First-principles data

monoclinic Nb4Pt(110) surface (space group C2/m, #12), film thickness 13.0 Å / r2SCAN / work function: 4.12 eV
Ag4Cu (space group C2/c), (001) surface, 9.2 Å film / HISS / work function: 4.42 eV
monoclinic NbRh(010) surface (space group P21/m, #11), film thickness 6.8 Å / PBEsol / work function: 4.65 eV
LaNiCuSi2, (100) film, about 8 Å thick (on the ordered crystal's own axes), with Ag for the outermost Cu / HISS+SOC / work function: 4.11 eV
ZnSnSbBi, (11-20) film, about 9 Å thick (on the ordered crystal's own axes) / PBEsol / work function: 4.37 eV
monoclinic V7W2Mo2(100) surface (space group C2/m, #12), film thickness 16.2 Å / PBEsol / work function: 3.61 eV
monoclinic Sr3In4Ge2(010) surface (space group C2/m, #12), film thickness 4.6 Å / BEEF-vdW / work function: 3.32 eV
Ti2GaC MAX phase(11-20) surface, film thickness 4.6 Å / PBEsol / work function: 3.71 eV
hexagonal MgZrSe2(10-10) surface (space group P63/mmc, #194), film thickness 9.6 Å / SG4 / work function: 3.71 eV
V6W5Mo (space group Immm), (001) surface, 12.9 Å film / r2SCAN / work function: 4.85 eV
hexagonal Ca3Mg3In2Ga(10-10) surface (space group P-62m, #189), film thickness 13.7 Å / PBEsol / work function: 3.21 eV
tetragonal SrIrSi(100) surface (space group P4/nmm, #129), film thickness 8.2 Å / r2SCAN / work function: 3.21 eV
Fe2Pd8Au (space group C2/m), (100) surface, 13.2 Å film / r2SCAN / work function: 4.50 eV
trigonal platinum monoboride(10-10) surface (space group P-3m1, #164), film thickness 10.6 Å / MS-B86bl / work function: 5.30 eV
CaAu2In (space group P63/mmc), (10-10) surface, 12.2 Å film / r2SCAN / work function: 3.48 eV
tetragonal Pd2AuIn2(100) surface (space group P4/mbm, #127), film thickness 11.1 Å / PBEsol / work function: 4.31 eV